r²SCAN+rVV10 gives a (001)-oriented surface of BiSeBr in Pnma (outermost layer Br, subsurface Bi) an outer atoms move out from slab middle (Br) of 0.09 Å.
DFT-r2SCAN gives the (210) surface of rock-salt CaS in Fm-3m (ending in CaS over CaS) an outer atoms move out from slab middle (Ca) of -0.14 Å and an outer atoms move out from slab middle (S) of 0.02 Å.
r²SCAN+rVV10 gives a (100)-oriented surface of Te2SO7 in Pmn21 (outermost layer O, subsurface Te) an outer atoms move out from slab middle (O) of 0.11 Å.
DFT-r2SCAN gives a (10-10)-oriented surface of YbHgPb in P63/mmc (outermost layer HgPb, subsurface 2 Yb) an outer atoms move out from slab middle (Hg) of 0.18 Å and an outer atoms move out from slab middle (Pb) of 0.10 Å.
DFT-r2SCAN predicts that the (0001) surface of Co2Ga2Sn in P-3m1 (ending in Ga over Co) has an outer atoms move out from slab middle (Ga) of -0.04 Å.
r²SCAN+rVV10 gives a (100)-oriented surface of Cs2Ge2Se5 in C2/c (outermost layer Se, subsurface Se and Cs) an outer atoms move out from slab middle (Se) of 0.01 Å.
DFT-r2SCAN gives a (101)-oriented surface of Cu2FeSnS4 in I-42m (outermost layer a half-occupied layer of Sn, subsurface S) an outer atoms move out from slab middle (Sn) of -0.60 Å.
DFT-r2SCAN gives a (201)-oriented surface of Sr2CaAg2 in P4/mbm (outermost layer Ag, subsurface Sr) an outer atoms move out from slab middle (Ag) of -0.28 Å.
DFT-r2SCAN gives the (100) surface of rutile SnO2 in P42/mnm (ending in O over Sn) an outer atoms move out from slab middle (O) of 0.13 Å.
r²SCAN+rVV10 gives a (100)-oriented surface of C10H12MnN2O6 in C2/c (outermost layer a half-occupied layer of H, subsurface H) an outer atoms move out from slab middle (H) of -0.01 Å.
DFT-r2SCAN gives a (11-20)-oriented surface of La3NiAlS7 in P63 (outermost layer a half-occupied layer of S, subsurface a half-occupied layer of Ni2Al2S2, a half-occupied layer of S and La) an outer atoms move out from slab middle (S) of -0.62 Å.
DFT-r2SCAN predicts that a (101)-oriented surface of Ni3Pt4Sn in I4/mmm (outermost layer a half-occupied layer of Sn, subsurface Pt) has an outer atoms move out from slab middle (Sn) of -0.03 Å.
r²SCAN+rVV10 predicts that a (110)-oriented surface of SrLa3Te4 in Cmmm (outermost layer a half-occupied layer of SrLa, subsurface 2 Te) has an outer atoms move out from slab middle (Sr) of -0.14 Å and an outer atoms move out from slab middle (La) of -0.57 Å.
DFT-r2SCAN predicts that a (111)-oriented surface of Mg6Ir in Cmcm (outermost layer Mg, subsurface Mg, Mg, Mg and Ir) has an outer atoms move out from slab middle (Mg) of -0.14 Å.
DFT-r2SCAN predicts that a (110)-oriented surface of weberite-type La3NbO7 in Pnma (outermost layer a half-occupied layer of O, subsurface O, O, 2 O, 2 O, 2 La, La2Nb2, 2 La, 2 O, 2 O, O, O, 2 O and O) has an outer atoms move out from slab middle (O) of -0.17 Å.
r²SCAN+rVV10 predicts that a (100)-oriented surface of Sr2MgBiSb in Cmc21 (outermost layer Sr2MgBiSb, subsurface Sr2MgBiSb) has an outer atoms move out from slab middle (Sb) of 0.16 Å, an outer atoms move out from slab middle (Mg) of -0.02 Å and an outer atoms move out from slab middle (Bi) of 0.05 Å.
DFT-r2SCAN predicts that a (010)-oriented surface of YNiSi3 in Cmmm (outermost layer 2 Si, subsurface Ni) has an outer atoms move out from slab middle (Si) of 0.23 Å.
r²SCAN+rVV10 predicts that a (011)-oriented surface of Ba2SiP2 in P21/c (outermost layer Ba, subsurface BaP) has an outer atoms move out from slab middle (Ba) of -0.10 Å.
r²SCAN+U predicts that a (101)-oriented surface of K2NaNiF6 in I4/mmm (outermost layer a half-occupied layer of Na, subsurface K) has an outer atoms move out from slab middle (Na) of -0.10 Å.
r²SCAN+rVV10 predicts that the (10-1) surface of NbS4 in C2/c (ending in S over 2 S and S) has an outer atoms move out from slab middle (S) of 0.06 Å.
r²SCAN+rVV10 gives a (001)-oriented surface of AgCd2InS4 in I-42m (outermost layer a half-occupied layer of Cd, subsurface 2 S) an outer atoms move out from slab middle (Cd) of -1.23 Å.
DFT-r2SCAN predicts that a (010)-oriented surface of LiLa2SbO6 in P21/c (outermost layer O, subsurface O) has an outer atoms move out from slab middle (O) of -0.26 Å.
DFT-r2SCAN predicts that a (10-10)-oriented surface of Sc3Ru3As2P in P-62m (outermost layer Sc, subsurface As) has an outer atoms move out from slab middle (Sc) of -0.13 Å.
r²SCAN+rVV10 predicts that a (010)-oriented surface of Pr6RuBr10 in P-1 (outermost layer Br, subsurface Br and Pr) has an outer atoms move out from slab middle (Br) of -0.04 Å.